r²SCAN run on HfTi2In (P4/mmm) (remark: doubtful) finished: avg. Fermi velocity vF = 2.229 10⁵ m/s
WC run on SnNi (#194), lattice fixed to that of IrSn (remark: doubtful) finished: avg. Fermi velocity vF = 5.422 10⁵ m/s
WC run on Ni2ZrMg (#38) (remark: doubtful) finished: avg. Fermi velocity vF = 2.944 10⁵ m/s
rSCAN run on TiWTa2 (#225) (remark: doubtful) finished: avg. Fermi velocity vF = 4.641 10⁵ m/s
HSE run on L12 CdPt3 (remark: doubtful) finished: avg. Fermi velocity vF = 4.990 10⁵ m/s
r2SCAN+D3(BJ) run on PtTe2 (P-3m1) (remark: doubtful) finished: avg. Fermi velocity vF = 5.304 10⁵ m/s
SCAN run on ScIn2Al (P4/mmm) (remark: doubtful) finished: avg. Fermi velocity vF = 6.051 10⁵ m/s
WC run on Ca2LaSc (P4mm) (remark: doubtful) finished: avg. Fermi velocity vF = 1.542 10⁵ m/s
r²SCAN run on PtRh (Pmmn) (remark: doubtful) finished: avg. Fermi velocity vF = 3.334 10⁵ m/s
GGA-PBEsol run on AuMoTi2 (#225) finished: avg. Fermi velocity vF = 3.169 10⁵ m/s, Voigt–Reuss–Hill shear modulus = 64.57 GPa, Hill-averaged Young's modulus = 173.5 GPa, elastic tensor component C11 = 258.6 GPa, elastic tensor component C12 = 147.9 GPa, elastic tensor component C44 = 71.60 GPa
HSEsol run on PtAg3 (Pm-3m), +3% uniaxial strain along [111] (remark: doubtful) finished: avg. Fermi velocity vF = 10.92 10⁵ m/s
OFR2 run on SnInSb (#156), [0001] axis strained uniaxially by -1.5% (remark: doubtful) finished: avg. Fermi velocity vF = 8.295 10⁵ m/s